Relaxed structures from a DFT study of interstitial O near the interface of amorphous Al2O3 on amorphous SiO2

They can include metastable forms and reference structures, such as a clean host or a free molecule. Learned potentials proposed many of the starting structures, and made any amorphous part.

A periodic cell (Al52O149Si35, charge -1, net moment 1 μB), relaxed in r2SCAN:
236
Lattice="11 0 0 0 11 0 0 0 24.3453" pbc="T T T"
Al 2.396 8.326 0.098
Al 5.374 0.882 0.153
Al 2.497 2.767 0.16
O 2.867 6.196 0.216
Si 7.162 7.28 0.283
O 1.048 1.812 0.436
O 4.218 8.556 0.398
O 4.069 2.019 0.527
Si 8.925 5.013 0.469
Al 6.008 4.658 0.581
O 2.455 10.162 0.682
Al 0.945 0.066 0.836
Al 10.508 2.659 0.918
O 7.662 4.229 1.182
O 6.072 6.394 1.15
O 9.416 1.404 1.252
Al 9.866 7.628 1.295
O 8.104 8.161 1.314
O 5.174 0.052 1.747
O 9.603 5.893 1.694
O 1.821 7.849 1.718
Al 3.918 9.807 1.736
O 2.611 3.555 1.777
Al 2.357 6.168 1.94
O 5.422 3.968 2.063
Al 4.156 2.823 2.203
O 10.888 3.423 2.461
O 0.635 10.672 2.561
Al 8.49 1.17 2.655
O 10.509 8.357 2.697
Al 5.42 6.644 2.864
O 5.765 8.345 2.864
Al 7.396 8.965 2.897
O 7.516 10.712 2.874
Al 7.123 3.998 3.033
O 1.201 5.386 3.009
Al 1.264 8.987 3.002
O 7.046 2.157 3.084
Al 10.299 5.019 3.115
O 3.694 6.273 3.134
Al 1.501 3.535 3.214
Al 5.9 0.728 3.303
O 3.068 9.62 3.27
O 4.39 1.823 3.626
O 8.732 4.273 3.771
O 6.332 5.502 3.876
Al 0.271 0.68 3.95
O 9.612 1.309 4.03
O 1.55 1.863 3.974
O 8.338 8.253 4.177
O 2.823 3.836 4.389
Al 10.158 7.862 4.432
O 10.194 6.121 4.481
O 5.467 10.54 4.569
Al 3.04 5.546 4.706
O 0.925 8.433 4.662
Al 3.811 9.987 4.836
Al 3.133 2.129 4.963
Al 9.488 2.279 5.512
Al 9.123 5.056 5.499
O 0.168 10.784 5.501
O 2.973 0.393 5.576
O 10.811 3.431 5.61
O 4.429 5.344 5.737
Al 6.185 5.803 5.733
O 3.432 8.597 5.842
O 7.898 6.228 5.903
O 2.034 6.296 5.914
Al 7.796 8.014 5.916
O 6.555 1.488 6.068
Al 6.417 10.801 6.068
O 8.415 3.478 6.185
Al 1.731 8.076 6.201
O 7.882 9.842 6.205
O 5.999 7.561 6.287
O 9.803 8.293 6.254
Al 9.607 10.242 6.536
Al 1.557 0.095 6.563
O 9.46 1.076 6.802
O 3.475 2.746 6.799
O 6.199 4.369 6.934
Al 7.044 2.823 7.01
Al 4.468 4.214 7.107
O 10.009 5.511 7.088
O 5.388 9.922 7.123
Al 4.567 8.226 7.179
Al 10.835 4.006 7.275
O 1.688 9.655 7.475
O 1.14 1.385 7.69
O 1.522 4.281 7.7
Al 10.22 7.153 7.733
Al 2.066 5.999 7.773
O 0.969 7.396 7.755
O 3.771 6.691 7.945
Al 2.245 2.725 8.168
O 9.827 10.259 8.326
Al 10.412 1.09 8.377
O 10.138 2.923 8.543
O 8.661 7.769 8.55
O 6.723 2.611 8.721
O 3.993 9.052 8.822
O 4.427 4.314 8.901
Al 5.469 10.089 8.857
O 7.182 10.864 9.015
Al 2.328 9.523 9.124
Al 8.398 9.47 9.272
O 4.876 0.648 9.5
Al 6.24 4.229 9.532
O 8.051 4.686 9.464
O 10.449 6.335 9.526
Al 4.131 6.039 9.589
O 2.218 5.739 9.707
Al 8.673 6.331 9.677
O 6.526 8.834 9.729
O 1.894 2.833 9.938
Al 9.099 3.332 9.903
O 5.954 6.005 9.933
O 2.337 0.032 10.045
Al 6.501 1.411 10.084
O 10.784 0.92 10.232
O 1.914 8.299 10.435
O 8.384 1.73 10.473
Al 0.68 6.931 10.655
Al 1.983 4.382 10.86
O 8.877 10.087 10.853
Al 4.029 0.169 10.983
Al 1.501 1.364 10.951
O 6.09 3.117 11.041
O 4.236 7.192 11.001
Al 6.189 7.497 11.004
Si 9.408 0.558 11.107
O 9.973 4.008 11.241
O 8.114 7.07 11.18
O 5.889 0.453 11.629
Si 3.15 8.251 11.598
O 10.629 7.869 11.708
O 3.388 4.125 11.791
O 3.86 9.636 11.765
O 3.128 1.248 12.04
O 1.19 5.657 11.987
O 0.834 2.077 12.438
Si 9.272 7.383 12.37
Si 6.466 3.388 12.627
O 7.736 4.339 12.605
O 6.157 8.09 12.636
O 9.568 0.892 12.668
Si 9.344 4.42 12.676
O 2.444 7.71 12.952
O 9.562 5.95 13.089
Si 6.156 0.555 13.235
Si 10.579 1.927 13.423
O 6.861 2.012 13.394
Si 3.703 4.108 13.357
Si 1.776 6.31 13.419
O 5.317 4.17 13.457
O 8.657 8.39 13.45
Si 3.281 1.238 13.67
O 9.928 3.378 13.76
Si 7.093 8.712 13.762
O 6.986 10.338 13.863
O 4.732 0.617 14
O 2.922 5.353 14.043
O 3.196 2.78 14.151
O 2.222 0.293 14.432
O 0.662 6.551 14.553
O 10.862 1.281 14.875
O 6.75 8.038 15.194
Si 1.095 0.524 15.564
Si 0.045 6.534 16.045
O 0.641 10.137 16.221
O 9.902 5.414 16.344
O 10.365 7.958 16.425
O 1.707 1.416 16.736
Si 6.854 7.93 16.786
O 1.268 6.267 17.056
O 7.85 6.742 17.266
O 5.455 7.351 17.348
Si 10.799 9.261 17.273
O 7.187 9.46 17.3
O 8.206 1.239 17.53
Si 8.883 5.558 17.615
O 1.709 3.767 17.7
O 8.227 4.058 17.872
O 9.572 10.075 17.919
O 3.219 8.322 18.009
Si 8.07 10.644 18.012
Si 1.843 2.225 18.092
Si 1.887 5.29 18.167
O 3.456 5.691 18.242
Si 4.247 7.112 18.348
Si 8.047 2.564 18.52
O 0.685 8.826 18.55
O 3.3 1.936 18.744
O 9.705 6.141 18.902
Si 2.189 8.941 19.083
O 0.761 1.714 19.211
O 6.567 2.307 19.181
O 2.562 10.476 19.322
O 7.395 10.807 19.491
O 1.098 5.404 19.586
O 9.093 2.45 19.775
Si 3.35 0.768 19.866
O 4.723 7.183 19.909
O 4.874 0.382 20.09
Si 6.382 0.946 20.074
Si 10.643 5.813 20.196
O 2.353 8.064 20.43
Si 0.847 1.409 20.82
O 9.752 4.71 20.963
O 2.455 1.289 21.148
Si 3.665 7.417 21.124
Si 9.585 3.148 21.168
O 0.093 0.092 21.353
O 10.933 6.855 21.369
O 6.651 1.258 21.606
O 0.064 2.605 21.573
O 3.349 6.07 21.942
O 4.322 8.498 22.12
O 9.936 8.988 22.154
O 8.505 2.881 22.343
Si 10.991 7.845 22.641
Si 10.174 10.517 22.583
O 8.777 0.309 22.733
Si 7.718 1.523 22.775
O 1.518 8.27 22.976
O 2.489 3.924 23.26
Si 3.423 5.228 23.324
Si 5.093 9.021 23.407
O 5.192 10.592 23.388
O 6.514 8.243 23.544
O 4.96 4.773 23.597
O 8.053 6.1 23.92
O 10.884 10.446 24.013
O 6.849 1.713 24.122
O 10.449 7.317 24.071
O 10.01 4.012 24.259

A periodic cell (Al52O149Si35), relaxed in HSE06:
236
Lattice="11 0 0 0 11 0 0 0 24.3453" pbc="T T T"
Al 5.359 0.984 0.135
Al 2.361 8.393 0.063
Al 2.494 2.882 0.162
O 2.873 6.311 0.228
Si 7.106 7.387 0.278
O 1.036 1.931 0.382
Si 8.874 5.122 0.434
O 4.16 8.699 0.37
O 4.077 2.143 0.517
Al 5.977 4.792 0.599
O 2.338 10.272 0.612
Al 0.833 0.198 0.772
Al 10.506 2.778 0.868
O 9.466 1.479 1.208
O 7.625 4.324 1.16
O 6.046 6.51 1.196
Al 9.829 7.723 1.249
O 8.075 8.271 1.276
Al 3.801 10.013 1.609
O 5.122 0.175 1.739
O 9.537 5.998 1.664
O 1.836 7.965 1.706
O 2.625 3.651 1.796
Al 2.369 6.293 1.956
O 5.412 4.093 2.094
Al 4.165 2.914 2.196
O 10.905 3.508 2.422
O 0.593 10.838 2.524
Al 8.493 1.227 2.574
O 10.499 8.492 2.617
O 7.486 10.797 2.806
Al 5.421 6.723 2.938
Al 7.395 9.052 2.86
Al 1.231 9.162 2.883
O 7.064 2.238 3.042
Al 7.112 4.074 3.008
Al 10.298 5.101 3.017
O 1.173 5.501 2.96
O 5.803 8.398 2.971
Al 1.506 3.66 3.219
O 3.671 6.404 3.207
O 3.029 9.838 3.173
Al 5.911 0.834 3.274
O 4.401 1.959 3.649
O 8.733 4.336 3.722
Al 0.295 0.856 3.933
O 1.627 1.98 3.941
O 9.576 1.335 3.986
O 6.344 5.561 3.959
O 8.377 8.343 4.111
O 10.149 6.226 4.345
Al 10.184 7.955 4.349
O 2.751 4.045 4.463
O 0.957 8.538 4.532
O 5.502 10.693 4.596
Al 3.815 10.237 4.678
Al 3.027 5.73 4.803
Al 3.149 2.313 5.01
Al 9.365 2.372 5.407
O 10.811 3.36 5.398
Al 9.13 5.155 5.384
O 0.23 10.888 5.472
O 2.983 0.504 5.606
O 3.544 8.77 5.636
Al 6.211 5.9 5.792
Al 7.895 8.165 5.826
O 4.402 5.677 5.852
O 6.597 1.623 6.045
O 7.979 6.343 6.033
Al 1.854 8.317 5.988
O 8.361 3.637 6.124
O 1.984 6.575 6.125
O 7.989 9.996 6.098
Al 6.498 10.94 6.081
O 6.101 7.7 6.21
O 9.837 8.295 6.198
Al 9.683 10.45 6.447
Al 1.581 0.15 6.599
O 3.526 2.931 6.715
O 9.482 1.25 6.752
O 10.292 5.485 6.769
Al 6.977 2.999 6.944
Al 4.728 8.532 6.908
Al 10.978 3.926 7.019
O 6.071 4.495 7.046
O 5.595 10.026 7.225
Al 4.303 4.542 7.299
O 1.689 9.518 7.362
Al 9.84 6.946 7.633
O 1.253 1.472 7.698
O 1.548 4.242 7.674
Al 1.825 5.957 7.85
O 10.126 10.496 8.182
Al 10.504 1.322 8.344
Al 2.496 2.817 8.275
O 3.524 5.911 8.341
O 10.141 3.126 8.396
O 0.482 7.013 8.462
O 8.756 8.165 8.508
O 4.011 8.796 8.538
O 6.962 2.377 8.683
O 8.813 5.776 8.833
O 4.177 3.652 8.999
Al 2.44 9.428 9.024
Al 5.714 9.668 8.984
Al 8.914 9.758 9.218
O 7.429 3.614 9.301
O 7.316 10.457 9.268
Al 9.167 4.16 9.416
Al 7.775 7.06 9.446
O 6.242 7.972 9.631
O 5.041 0.187 9.661
Al 5.716 3.705 9.887
O 1.883 2.766 9.955
O 2.429 10.914 9.953
Al 3.661 5.413 10.149
O 10.83 1.047 10.182
O 1.727 5.499 10.18
Al 0.674 6.941 10.248
O 1.878 8.277 10.324
Al 6.668 0.794 10.385
O 5.543 5.355 10.405
Al 1.572 1.27 10.829
O 9.475 9.916 10.834
O 8.297 1.299 10.884
O 9.925 4.201 10.972
O 5.884 2.487 11.146
O 3.975 6.947 11.121
Al 4.053 10.9 11.087
Si 9.623 0.461 11.199
O 7.766 6.758 11.166
Al 5.833 7.023 11.213
O 10.3 7.297 11.18
Al 1.482 3.995 11.299
Si 2.921 8.063 11.637
O 3.308 4.206 11.684
O 5.838 0.009 11.866
O 3.688 9.401 11.864
O 3.086 1.037 12.044
O 0.934 2.382 12.222
O 7.657 4.01 12.246
Si 9.047 7.11 12.161
Si 9.23 4.331 12.443
Si 6.463 3.032 12.612
O 0.932 5.003 12.639
O 10.139 0.665 12.715
O 2 7.444 12.79
O 5.997 7.819 12.771
O 9.284 5.803 13.075
O 8.568 8.282 13.153
Si 10.777 2.02 13.338
O 5.34 3.96 13.323
Si 3.73 4.09 13.272
Si 6.111 0.303 13.434
O 6.869 1.749 13.507
O 9.767 3.244 13.473
Si 1.673 6.042 13.584
Si 3.259 1.161 13.676
Si 7.063 8.462 13.781
O 3.154 2.744 13.988
O 3.11 5.375 14.042
O 4.672 0.541 14.128
O 6.895 10.069 14.068
O 2.161 0.26 14.429
O 0.718 6.457 14.793
O 0.143 1.717 14.87
O 6.988 7.776 15.242
Si 1.095 0.639 15.587
O 0.32 10.358 16.139
Si 0 6.545 16.214
O 9.823 5.451 16.438
O 10.352 8.01 16.445
O 1.86 1.337 16.799
Si 6.858 7.859 16.841
O 1.147 6.299 17.309
O 5.404 7.298 17.275
O 7.101 9.428 17.296
Si 10.712 9.359 17.251
O 7.807 6.739 17.518
O 8.14 1.208 17.567
O 1.71 3.755 17.685
Si 8.844 5.532 17.736
O 8.19 4.03 17.925
O 3.206 8.315 17.943
O 9.462 10.027 18
Si 7.971 10.61 18.043
Si 1.882 2.226 18.12
Si 1.861 5.245 18.274
O 3.42 5.685 18.296
Si 4.219 7.106 18.319
O 0.716 9 18.45
Si 8.005 2.535 18.557
O 3.309 2.008 18.85
O 9.734 6.066 18.989
Si 2.206 8.991 19.006
O 0.761 1.697 19.188
O 6.526 2.301 19.209
O 2.635 10.504 19.256
O 7.3 10.786 19.52
O 1.1 5.235 19.713
O 9.056 2.434 19.811
Si 3.337 0.783 19.91
O 4.71 7.247 19.873
Si 6.341 0.958 20.119
O 4.843 0.403 20.196
Si 10.654 5.731 20.279
O 2.333 8.111 20.362
Si 0.805 1.385 20.794
O 9.708 4.688 21.062
Si 3.652 7.502 21.082
O 2.39 1.218 21.176
Si 9.579 3.117 21.197
O 10.975 0.103 21.288
O 10.968 6.811 21.402
O 0.079 2.607 21.549
O 6.628 1.327 21.635
O 3.356 6.18 21.946
O 4.293 8.605 22.07
O 9.921 8.961 22.114
O 8.573 2.801 22.414
Si 10.105 10.498 22.528
Si 10.99 7.851 22.622
O 8.668 0.202 22.711
Si 7.713 1.489 22.798
O 1.501 8.32 22.943
O 2.481 4.047 23.276
Si 3.416 5.344 23.325
Si 5.037 9.131 23.367
O 5.113 10.701 23.382
O 6.446 8.344 23.546
O 4.947 4.886 23.613
O 7.979 6.202 23.906
O 10.823 10.501 23.954
O 10.449 7.351 24.061
O 6.883 1.706 24.162
O 9.972 4.132 24.245

A periodic cell (Al52O149Si35), relaxed in HSE06:
236
Lattice="11 0 0 0 11 0 0 0 24.3453" pbc="T T T"
Al 2.369 8.428 0.046
Al 5.369 1.001 0.125
Al 2.481 2.877 0.144
O 2.882 6.308 0.223
Si 7.109 7.382 0.279
O 1.016 1.941 0.389
O 4.169 8.716 0.369
O 4.05 2.117 0.508
Si 8.884 5.128 0.472
Al 5.986 4.781 0.598
O 2.352 10.299 0.602
Al 0.837 0.207 0.778
Al 10.498 2.789 0.907
O 7.633 4.334 1.192
O 6.037 6.511 1.187
Al 9.841 7.724 1.238
O 9.46 1.493 1.258
O 8.086 8.274 1.264
Al 3.814 10.038 1.599
O 5.151 0.182 1.732
O 9.547 6.01 1.703
O 1.83 7.984 1.674
O 2.603 3.635 1.78
Al 2.358 6.314 1.941
O 5.409 4.044 2.061
Al 4.144 2.898 2.188
O 10.89 3.534 2.46
O 0.611 10.841 2.529
Al 8.499 1.251 2.634
O 10.514 8.485 2.61
Al 7.425 9.057 2.844
O 7.51 10.802 2.832
Al 5.394 6.744 2.917
Al 1.255 9.163 2.878
Al 7.094 4.077 3.028
O 1.18 5.525 2.982
O 5.834 8.405 2.98
O 7.058 2.239 3.098
Al 10.269 5.109 3.087
Al 1.508 3.683 3.207
O 3.648 6.439 3.19
O 3.055 9.839 3.166
Al 5.909 0.833 3.281
O 4.368 1.937 3.64
O 8.703 4.366 3.761
Al 0.286 0.834 3.945
O 6.267 5.539 3.906
O 9.595 1.376 4.035
O 1.552 2.027 4.011
O 8.413 8.315 4.083
Al 10.217 7.923 4.325
O 2.786 4.049 4.414
O 10.203 6.19 4.474
O 0.994 8.487 4.499
O 5.523 10.71 4.617
Al 3.841 10.221 4.684
Al 2.962 5.746 4.779
Al 3.114 2.32 5.007
O 0.253 10.82 5.441
Al 9.376 2.345 5.509
Al 9.132 5.088 5.477
O 2.996 0.502 5.579
O 10.682 3.529 5.592
O 3.529 8.751 5.63
Al 6.139 5.828 5.724
Al 7.767 8.081 5.728
O 4.312 5.745 5.856
O 7.903 6.299 5.902
Al 1.85 8.293 5.987
O 1.896 6.546 6.148
O 7.972 9.877 6.108
Al 6.513 10.887 6.127
O 8.341 3.582 6.209
O 6.039 7.643 6.164
O 9.936 8.355 6.173
O 6.654 1.546 6.261
Al 9.69 10.327 6.432
Al 1.603 0.119 6.559
O 9.541 1.112 6.745
O 3.375 2.958 6.715
O 5.934 4.342 6.8
Al 4.688 8.454 6.92
Al 6.99 2.98 7.097
O 10.013 5.536 7.088
O 5.57 9.942 7.201
Al 10.724 3.962 7.3
Al 4.24 4.524 7.265
O 1.683 9.509 7.349
Al 10.042 7.197 7.54
O 1.249 1.381 7.706
O 1.376 4.241 7.77
Al 1.809 5.931 7.904
O 10.067 10.311 8.204
Al 10.534 1.133 8.335
Al 2.381 2.81 8.255
O 3.502 5.898 8.344
O 10.046 2.857 8.526
O 0.559 7.126 8.458
O 3.979 8.778 8.542
O 8.766 7.888 8.598
O 7.233 5.234 8.72
O 7.108 2.724 8.888
O 4.24 3.703 8.967
Al 2.429 9.437 9.02
Al 5.694 9.678 8.962
Al 8.81 9.605 9.231
O 7.312 10.505 9.166
O 8.493 4.986 9.433
Al 7.585 6.839 9.416
O 5.043 0.253 9.556
O 6.21 8.008 9.626
Al 5.892 3.874 9.688
Al 8.884 3.235 9.817
O 2.486 10.927 9.937
O 1.843 2.755 9.954
O 1.675 5.518 10.15
O 10.936 0.862 10.192
Al 6.66 0.984 10.154
Al 3.655 5.352 10.18
Al 0.683 6.984 10.26
O 1.844 8.347 10.362
O 8.481 1.516 10.568
O 5.486 5.354 10.56
Al 1.637 1.256 10.851
O 9.262 9.952 10.86
O 5.937 2.6 11.021
O 10.14 3.914 11.027
Al 4.114 10.941 11.024
Si 9.64 0.464 11.136
O 3.925 6.968 11.108
O 10.259 7.307 11.125
O 7.702 6.816 11.163
Al 5.774 7.067 11.242
Al 1.314 3.994 11.253
Si 2.923 8.115 11.637
O 5.942 0.113 11.723
O 3.218 4.198 11.654
O 3.747 9.436 11.819
O 3.152 1.064 12.011
O 7.825 3.907 12.032
Si 9.008 7.104 12.111
O 0.94 2.289 12.277
Si 9.377 4.286 12.438
Si 6.497 3.109 12.482
O 0.893 5.037 12.627
O 9.95 0.734 12.683
O 1.995 7.489 12.792
O 5.971 7.882 12.783
O 9.289 5.778 12.988
Si 3.758 4.12 13.196
O 5.392 4.052 13.201
O 8.58 8.245 13.159
Si 6.194 0.365 13.307
O 6.915 1.83 13.387
Si 10.747 1.979 13.364
Si 3.34 1.19 13.641
O 9.824 3.27 13.586
Si 1.68 6.063 13.558
Si 7.078 8.512 13.754
O 4.761 0.551 14.029
O 3.263 2.769 13.966
O 3.123 5.393 13.984
O 6.983 10.139 13.952
O 2.26 0.295 14.427
O 0.736 6.464 14.783
O 0.102 1.553 14.863
O 6.973 7.87 15.233
Si 1.169 0.596 15.582
Si 0.02 6.546 16.204
O 0.498 10.268 16.157
O 9.842 5.452 16.427
O 10.363 8.005 16.454
O 1.867 1.377 16.781
Si 6.872 7.904 16.832
O 1.172 6.303 17.293
O 5.423 7.342 17.283
Si 10.761 9.344 17.255
O 7.134 9.463 17.304
O 8.157 1.247 17.55
O 7.825 6.766 17.476
O 1.731 3.767 17.705
Si 8.853 5.556 17.716
O 8.185 4.062 17.913
O 9.514 10.091 17.934
O 3.209 8.329 17.954
Si 8.014 10.65 18.026
Si 1.895 2.234 18.122
Si 1.884 5.263 18.274
O 3.444 5.704 18.295
Si 4.237 7.129 18.321
Si 8.014 2.567 18.545
O 0.704 8.967 18.5
O 3.325 2.001 18.842
O 9.737 6.086 18.974
Si 2.207 8.987 19.027
O 0.779 1.694 19.189
O 6.536 2.319 19.2
O 2.628 10.505 19.271
O 7.354 10.82 19.511
O 1.115 5.274 19.707
O 9.071 2.469 19.793
Si 3.354 0.782 19.906
O 4.732 7.263 19.876
Si 6.362 0.97 20.103
O 4.867 0.395 20.167
Si 10.663 5.761 20.263
O 2.351 8.107 20.377
Si 0.825 1.392 20.799
O 9.735 4.712 21.056
Si 3.674 7.504 21.086
O 2.414 1.23 21.175
Si 9.595 3.142 21.183
O 0.002 0.112 21.318
O 10.962 6.854 21.378
O 0.09 2.618 21.538
O 6.636 1.339 21.621
O 3.379 6.181 21.947
O 4.298 8.615 22.078
O 9.905 8.982 22.136
O 8.577 2.836 22.394
Si 10.107 10.517 22.548
Si 10.982 7.866 22.619
O 8.683 0.245 22.723
Si 7.716 1.526 22.785
O 1.49 8.344 22.941
O 2.488 4.047 23.264
Si 3.429 5.341 23.324
Si 5.056 9.137 23.367
O 5.148 10.706 23.38
O 6.456 8.336 23.541
O 4.959 4.878 23.608
O 7.991 6.195 23.926
O 10.811 10.498 23.983
O 6.877 1.757 24.143
O 10.45 7.332 24.051
O 9.975 4.136 24.274

A periodic cell (Al52O149Si35, charge -1, net moment 1 μB), relaxed in HSE06:
236
Lattice="11 0 0 0 11 0 0 0 24.3453" pbc="T T T"
Al 5.36 0.961 0.144
Al 2.394 8.368 0.067
Al 2.508 2.878 0.175
O 2.873 6.298 0.216
Si 7.137 7.385 0.266
O 1.06 1.91 0.383
Si 8.899 5.113 0.419
O 4.202 8.656 0.355
O 4.083 2.125 0.527
Al 5.988 4.791 0.589
O 2.412 10.239 0.623
Al 0.915 0.169 0.771
Al 10.52 2.761 0.856
O 7.639 4.324 1.132
O 9.435 1.496 1.174
O 6.061 6.515 1.17
Al 9.855 7.724 1.259
O 8.095 8.266 1.275
O 9.58 5.992 1.632
O 5.147 0.152 1.748
O 1.869 7.946 1.709
Al 3.867 9.941 1.65
O 2.634 3.652 1.8
Al 2.385 6.262 1.959
O 5.434 4.066 2.07
Al 4.171 2.912 2.208
O 10.93 3.504 2.392
O 0.652 10.8 2.509
Al 8.514 1.238 2.575
O 10.527 8.493 2.625
O 7.499 10.809 2.792
Al 5.425 6.743 2.916
O 5.789 8.437 2.93
Al 1.277 9.124 2.912
Al 7.406 9.066 2.858
Al 7.136 4.086 2.998
Al 10.327 5.101 3.004
O 1.194 5.482 2.972
O 7.089 2.24 3.095
Al 1.501 3.628 3.244
O 3.686 6.386 3.188
O 3.096 9.797 3.218
Al 5.932 0.827 3.284
O 4.426 1.949 3.647
O 8.768 4.35 3.663
Al 0.341 0.795 3.929
O 9.645 1.34 3.938
O 1.657 1.934 3.922
O 6.391 5.594 3.877
O 8.385 8.385 4.112
O 10.161 6.246 4.308
Al 10.195 7.969 4.368
O 2.757 4.001 4.459
O 1.002 8.476 4.542
Al 3.885 10.201 4.743
O 5.555 10.794 4.702
Al 3.025 5.693 4.81
Al 3.173 2.276 5.01
O 10.885 3.416 5.333
Al 9.138 5.183 5.348
Al 9.461 2.392 5.358
O 0.262 10.815 5.443
O 2.999 0.469 5.616
O 4.463 5.577 5.726
Al 6.239 5.907 5.73
O 3.57 8.747 5.702
Al 7.884 8.184 5.837
O 7.984 6.372 5.93
O 8.405 3.624 6.016
Al 1.877 8.25 6.022
O 7.963 10.009 6.133
O 2.036 6.523 6.163
O 6.09 7.683 6.219
O 9.844 8.348 6.195
Al 6.5 0 6.265
Al 9.688 10.389 6.439
Al 1.596 0.06 6.597
O 9.54 1.216 6.647
O 6.603 1.639 6.624
O 3.598 2.891 6.712
O 10.273 5.521 6.738
Al 0.02 3.996 6.971
O 6.179 4.557 6.963
Al 4.719 8.445 7.016
Al 7.189 3.14 7.163
Al 4.439 4.511 7.246
O 5.59 9.96 7.296
O 1.654 9.445 7.393
O 1.256 1.427 7.628
O 1.617 4.234 7.589
Al 9.892 6.924 7.728
Al 1.974 5.926 7.995
Al 2.471 2.756 8.137
O 3.782 5.987 8.17
O 10.082 10.52 8.186
Al 10.492 1.335 8.257
O 10.137 3.109 8.258
O 0.527 6.935 8.529
O 8.76 8.17 8.525
O 3.956 8.809 8.614
O 8.717 5.768 8.748
O 7.475 3.316 8.926
O 4.438 3.751 9.003
Al 2.337 9.299 9.113
Al 5.675 9.685 9.052
Al 8.921 9.749 9.267
Al 9.157 4.15 9.351
Al 7.726 7.045 9.408
O 7.301 10.431 9.398
O 6.204 7.981 9.618
O 5.055 0.27 9.707
O 2.023 2.698 9.834
O 2.111 5.468 9.847
Al 6.026 3.737 9.863
Al 3.94 5.394 9.967
O 2.349 10.856 9.955
O 10.804 1.143 10.127
O 10.904 4.748 10.113
O 5.791 5.389 10.388
Al 0.643 6.577 10.405
O 1.872 8.097 10.429
Al 6.661 0.727 10.561
Al 1.538 1.302 10.77
O 9.553 9.975 10.851
O 8.266 1.276 10.983
Al 1.529 4.088 11.007
Al 3.961 10.905 11.03
O 9.023 4.078 11.07
O 4.063 6.821 11.15
O 10.296 7.423 11.133
Si 9.652 0.523 11.188
O 6.053 2.611 11.242
O 7.784 6.889 11.154
Al 5.895 7.054 11.243
Si 3.024 7.986 11.621
O 3.853 9.315 11.636
O 3.235 4.094 11.695
O 5.743 0.048 11.958
O 2.942 0.925 12.074
O 0.903 2.609 12.085
O 1.061 5.594 12.1
Si 9.076 7.224 12.122
Si 8.934 4.415 12.625
O 10.24 0.799 12.669
Si 6.317 3.042 12.833
O 6.009 7.808 12.824
O 7.406 4.176 13.029
O 9.295 5.912 13.043
O 2.34 7.622 13.038
O 8.576 8.376 13.149
Si 10.821 2.192 13.26
Si 3.477 3.928 13.283
Si 5.997 0.272 13.534
O 9.841 3.421 13.486
O 5.056 3.78 13.497
Si 1.667 6.205 13.47
Si 3.114 1.022 13.707
O 6.737 1.71 13.66
Si 7.082 8.469 13.805
O 2.9 2.586 14.025
O 2.79 5.18 14.053
O 6.817 10.052 14.146
O 4.531 0.444 14.193
O 2.026 0.1 14.454
O 0.566 6.482 14.611
O 0.198 1.834 14.79
O 7.065 7.754 15.26
Si 0.982 0.66 15.554
Si 10.961 6.56 16.091
O 0.084 10.476 16.142
O 9.781 5.482 16.385
O 10.353 8.031 16.397
O 1.787 1.301 16.782
Si 6.86 7.85 16.842
O 1.153 6.272 17.136
O 5.395 7.296 17.241
Si 10.661 9.371 17.238
O 7.074 9.424 17.304
O 8.17 1.177 17.589
O 1.677 3.749 17.635
O 7.782 6.729 17.558
Si 8.847 5.539 17.715
O 8.23 4.018 17.917
O 3.213 8.331 17.925
Si 1.85 2.223 18.076
O 9.42 9.934 18.087
Si 7.956 10.583 18.067
Si 1.84 5.259 18.165
O 3.401 5.691 18.205
Si 4.208 7.102 18.28
O 0.741 9.028 18.376
Si 8.032 2.526 18.554
O 3.291 2.012 18.787
O 9.75 6.089 18.952
Si 2.211 9.01 18.982
O 0.749 1.726 19.18
O 6.547 2.308 19.201
O 2.636 10.52 19.251
O 7.27 10.777 19.531
O 1.109 5.304 19.622
O 9.07 2.429 19.816
O 4.684 7.21 19.842
Si 3.33 0.817 19.878
Si 6.342 0.974 20.121
O 4.833 0.453 20.187
Si 10.672 5.76 20.242
O 2.336 8.132 20.342
Si 0.81 1.416 20.784
O 9.734 4.701 21.016
O 2.399 1.269 21.146
Si 3.646 7.496 21.064
Si 9.582 3.136 21.193
O 0.006 0.119 21.275
O 10.984 6.822 21.389
O 6.645 1.322 21.634
O 0.077 2.622 21.557
O 3.343 6.174 21.931
O 4.329 8.583 22.046
O 9.961 8.984 22.101
O 8.556 2.836 22.398
Si 10.146 10.52 22.527
Si 0.02 7.865 22.616
O 8.716 0.24 22.71
Si 7.726 1.504 22.801
O 1.539 8.313 22.936
O 2.502 4.029 23.271
Si 3.424 5.337 23.314
Si 5.063 9.111 23.354
O 5.13 10.682 23.377
O 6.485 8.343 23.525
O 4.96 4.895 23.595
O 8.016 6.207 23.891
O 10.883 10.516 23.941
O 10.474 7.389 24.058
O 6.878 1.701 24.154
O 9.992 4.119 24.223
